First-principles data

B3LYP-D4/C-PCM gives the third transition state in the aqueous cleavage of the Ge-H bond of GeH3-H by OH⁻ with N(CH3)4⁺ (3 further explicit waters, etchant at 1 mol/L, its parts already together, associative path; at this point: H transfer) (remark: a structure keeps a stray imaginary mode) a Ge–H distance to the leaving group of 3.385 Å and an imaginary frequency magnitude of 1255 cm-1.
DFT-HSE06 predicts that Al on Hf's site next to N on O's site in HfO2 [Pca21] (charge -1, spin 1/2, on the O site with 3 Hf at a mean 2.10 Å, about C1 symmetry) (remark: the electron may be partly the host's own) has a total net spin on aluminum atoms of 0.00 electrons, a total net spin on hafnium atoms of -0.01 electrons, a total net spin on nitrogen atoms of 0.87 electrons and a total net spin on oxygen atoms of 0.14 electrons.
PBEsol on HSE06 geometries predicts that the S$_{\mathrm{O}}$–Mg$_{\mathrm{Ga}}$ complex in monoclinic gallium oxide (charge 0, spin 1/2, on the O site with 3 Ga at a mean 1.91 Å and the Ga site with 6 O at a mean 2.00 Å, about C1 symmetry, nucleus: Ga with 6 O at 1.92 to 2.07 Å, 3.19 Å from the atom with the most spin) (remark: this charge is never the stable one) has a ⁶⁹Ga quadrupolar coupling constant C$_{Q}$ of 9.48 MHz and a site spin magnetisation (Voronoi-cell integration) of -0.002 electrons.
optB88-vdW//rev-vdW-DF2 gives the reaction AlCl3* → AlCl2* + Cl* on Al/Sc-terminated Al3Sc(111) precovered with 16.4 Al per nm² (1.16 nm² cell) (remark: the same calculation in rev-vdW-DF2 missed its lab check on clean surfaces' barriers; the surface itself rearranges; an adsorbed state may be short-lived; further bonds break past the saddle) a transition-state energy relative to the adsorbed reactant of 0.47 eV.
DFT-PBEsol predicts that a 5-atom Sb cluster on hydroxylated α-Al2O3(0001), with 15.3 bridging OH per nm² (lowest form found, unreacted with the surface) (remark: the same calculation in r2SCAN+rVV10 missed its lab check) has a −E$_{form}$ per atom of the adsorbed cluster, relative to isolated adatoms (positive = stable) of 1.93 eV, an E_(N−1) + E$_{1}$ − E$_{N}$ (adsorbed clusters and isolated adatom) of 1.25 eV, an E$_{b}$ = (E$_{slab}$ + n E$_{atom}$ − E$_{cluster}$/slab)/n of 2.52 eV and a fragmentation energy into adsorbed clusters of 3 and 2 atoms of 1.84 eV.
transition-state theory on rev-vdW-DF2//r2SCAN+rVV10 gives the reaction F* + SiMe3* → SiMe3F (ligand's removal by a reducing agent's fragment; following SiMe3F → SiMe3* + F*; the grafted Si is bonded to one Ir of the surface) on unpassivated Ir(111) surface (surface supercell of 1.02 nm²) (remark: not checked against measurements) a log10[k(100 °C)/s⁻¹] of 5.4, a log10[k(200 °C)/s⁻¹] of 7.0, a log10[k(300 °C)/s⁻¹] of 8.0 and a log10[k(400 °C)/s⁻¹] of 8.8.
HSE06 on r2SCAN geometries gives an O atom (bonded to 2 Ga; 3.99 Å from the defect) at an O vacancy holding one H (charge -1; as H on metal; the missing O was bonded to 2 Ga and 1 Zn; nearest metals Zn at 1.7 Å, Ga at 1.7 Å, Ga at 2.1 Å, Zn at 3.4 Å and Ga at 3.5 Å) in a-Ga-Zn-O (cation ratio Ga:Zn = 1:1) (remark: such values missed their lab check; a learned potential made the glass; metals trap two of the electrons) a ¹⁷O quadrupole coupling constant (C_Q) of -6.34 MHz.
r2SCAN+rVV10 gives AsH3 adsorbed on hydroxylated bixbyite In2O3(111), with 3.4 bridging OH per nm² (coverage 0.56 per nm², intact) a shortest As_ads–In_surf bond distance of 2.89 Å and a largest Δd(As-H) on adsorption of -0.014 Å.
r2SCAN+rVV10 predicts that wurtzite AlN co-doped with Mg (16.7% of cation sites) and Hf (16.7% of cation sites) ((0001) film, +3% biaxial strain, one Al$_{32}$Mg$_{8}$Hf$_{8}$N$_{48}$ SQS, lowest-barrier unconstrained switching path found, 48 f.u.) (remark: not checked against measurements) has an energy barrier for polarization reversal of 46.6 meV per formula unit.
harmonic transition-state theory on RPBE//rev-vdW-DF2 gives the reaction CH3OH* → CH3O* + H* on Ru(0001) precovered with 11.8 O per nm² (1.02 nm² cell) a log10(k$_{1}$/s⁻¹), forward step, T = 200 °C of 0.1, a log10(k$_{1}$/s⁻¹), forward step, T = 300 °C of 2.3, a log10(k$_{1}$/s⁻¹), forward step, T = 400 °C of 3.9, a log10 of the reverse reaction rate per site in s⁻¹ at unit coverages and 300 °C of 7.0 and a log10 of the reactive sticking probability at 300 °C, assuming no blocking by the layer of -15.0.
DFT-r2SCAN gives an O atom (bonded to 3 In; to 4 In without the defect; 3.11 Å from the defect) at interstitial H (charge -1; as a hydroxyl; nearest metals Zn at 2.5 Å, In at 2.7 Å, In at 2.9 Å, In at 2.9 Å and In at 3.1 Å) in a-In-Zn-O (cation ratio In:Zn = 5:1) (remark: such values missed their lab check; a learned potential made the glass; it may ionize in a larger cell; metals trap two of the electrons, and in HSE06 such forms are almost never as stable as charge +1; includes a lasting rearrangement of the glass) a ¹⁷O quadrupole coupling constant (C_Q) of 3.27 MHz and a quadrupolar asymmetry parameter η$_{Q}$ of 0.19.
LAK on r2SCAN geometries predicts that an In atom (bonded to 4 O; to 5 O without the defect; 2.41 Å from the defect) at interstitial H (charge +1; as a hydroxyl; nearest metals In at 2.4 Å, In at 2.4 Å, In at 3.0 Å, Ga at 3.1 Å and Ga at 3.1 Å) in a-In-Ga-O (cation ratio In:Ga = 2:1) (remark: such values missed their lab check, which had only other elements; a learned potential made the glass; the sign means little, as η is near 1) has a nuclear quadrupole interaction constant C_Q(¹¹⁵In) of 292 MHz.